Calculated properties

beta-Ga2O3 (C2/m), Au on Ga's site, on the Ga site with 6 O neighbours at a mean 2.00 Å, net spin 1 μB at charge -1 and 0 μB at charge -2; r2SCAN (remark: it has rearranged away from the named sites; one vibration describes it poorly; such barriers missed their lab check, and real ones can be far lower); classical activation energy for electron capture at charge -1, from the CC diagram 0.56 eV
HfZrO4 (Pc), La on Zr's site next to a vacancy of O, on the O site with 1 Hf + 2 Zr neighbours at a mean 2.11 Å, net spin 1 μB at charge +2 and 0 μB at charge +1; HSE06 (remark: the host also self-traps holes; such barriers missed their lab check, and real ones can be far lower); classical thermal barrier for hole capture from the 1D configuration-coordinate model, starting charge state +1 0.11 eV
rutile TiO2 (P42/mnm, no. 136), point defect Ru_Ti, total magnetization (μB): 1 for q = -1, 0 for q = -2; r2SCAN (remark: depends on the cell's size; the host also self-traps holes; such barriers missed their lab check, and real ones can be far lower); classical thermal barrier for hole capture from the 1D configuration-coordinate model, starting charge state -2 1.35 eV; Eb (Marcus), hole capture, q = -2 1.28 eV
c-Si, C_Si-F_i associate, total magnetization (μB): 0 for q = +1, 1 for q = 0; HISS (remark: one charge is never the lowest (negative U); such barriers missed their lab check, and real ones can be far lower); classical thermal barrier for hole capture from the 1D configuration-coordinate model, starting charge state 0 1.11 eV
monoclinic ZrO2 (P21/c), interstitial C, net spin 1 μB at charge -1 and 0 μB at charge -2, in a metastable form at charge -2; HISS (remark: one charge is never the lowest (negative U); such barriers missed their lab check, and real ones can be far lower); classical activation energy for electron capture at charge -1, from the CC diagram 0.05 eV; electron capture barrier from Marcus theory (initial charge state -1) 0.05 eV
wurtzite AlN, Zn_Al-v_Al associate, total magnetization (μB): 3 for q = +1, 2 for q = 0; DD-r²SCAN (remark: the same atoms are lower as another defect; the spin is unsure; may be a broken-symmetry spin state; from an extrapolated curve; such barriers missed their lab check, and real ones can be far lower); classical thermal barrier for hole capture from the 1D configuration-coordinate model, starting charge state 0 0.05 eV
Ga1 In1 O4 Zn1 (P2/m, no. 10), Ga_Zn-v_In associate, cation-ordered model, 6-fold O-coordinated In site, mean neighbour distance 2.19 Å, spin moment 1 μB at charge -1 and 0 μB at charge -2; DD-r²SCAN (remark: such barriers missed their lab check, and real ones can be far lower); classical activation energy for electron capture at charge -1, from the CC diagram 0.12 eV; electron capture barrier from Marcus theory (initial charge state -1) 0.16 eV; Eb (Marcus), hole capture, q = -2 0.10 eV
rutile SnO2, vanadium-on-tin substitution, total magnetization (μB): 1 for q = 0, 2 for q = -1; DD-r²SCAN (remark: such barriers missed their lab check, and real ones can be far lower); classical activation energy for electron capture at charge 0, from the CC diagram 0.00 eV; electron capture barrier from Marcus theory (initial charge state 0) 0.00 eV; classical thermal barrier for hole capture from the 1D configuration-coordinate model, starting charge state -1 1.22 eV; Eb (Marcus), hole capture, q = -1 1.14 eV
α-Al2O3 (R-3c), Ta on Al's site, net spin 3 μB at charge -1 and 2 μB at charge -2; HISS (remark: one vibration describes it poorly; such barriers missed their lab check, and real ones can be far lower); classical activation energy for electron capture at charge -1, from the CC diagram 0.94 eV
hexagonal La2O3, point defect Fe_La, total magnetization (μB): 7 for q = +2, 6 for q = +1; DD-r²SCAN (remark: one vibration describes it poorly; the host also self-traps holes; from an extrapolated curve; such barriers missed their lab check, and real ones can be far lower); classical thermal barrier for hole capture from the 1D configuration-coordinate model, starting charge state +1 0.00 eV
monoclinic HfO2 (P21/c, no. 14), N_O-v_O associate, first O site 4-coordinate by Hf, mean 2.20 Å, second O site 3-coordinate by Hf, mean 2.08 Å, spin-only moments 0 μB (charge +1) and 1 μB (charge 0); HSE06 (remark: such barriers missed their lab check, and real ones can be far lower); classical activation energy for electron capture at charge +1, from the CC diagram 0.07 eV; electron capture barrier from Marcus theory (initial charge state +1) 0.05 eV
bixbyite In2O3, point defect Au_In, 6-fold O-coordinated In site, mean distance 2.18 Å, total magnetic moment 1 μB for q = +1 and 0 μB for q = 0, metastable configuration for q = 0; HSE06 (remark: one charge is never the lowest (negative U); the host also self-traps holes; such barriers missed their lab check, and real ones can be far lower); classical thermal barrier for hole capture from the 1D configuration-coordinate model, starting charge state 0 0.08 eV; Eb (Marcus), hole capture, q = 0 0.05 eV
4H-SiC, Al_Si-Si_C associate, on the quasi-cubic site of C and the quasi-cubic site of Si, net spin 1 μB at charge 0 and 0 μB at charge -1; HSE06 (remark: the pair isn't bound at some charges; such barriers missed their lab check, and real ones can be far lower); classical activation energy for electron capture at charge 0, from the CC diagram 0.91 eV; electron capture barrier from Marcus theory (initial charge state 0) 0.96 eV; classical thermal barrier for hole capture from the 1D configuration-coordinate model, starting charge state -1 0.88 eV; Eb (Marcus), hole capture, q = -1 0.61 eV
wurtzite GaN, Ca_Ga-P_N associate, spin state with total moment 0 μB for defect charge +1 and 1 μB for defect charge 0, metastable form of the defect at charge 0; DD-r²SCAN (remark: a lower electronic state was found; the carrier changes its orbital on the way; one vibration describes it poorly; from an extrapolated curve; such barriers missed their lab check, and real ones can be far lower); classical activation energy for electron capture at charge +1, from the CC diagram 0.00 eV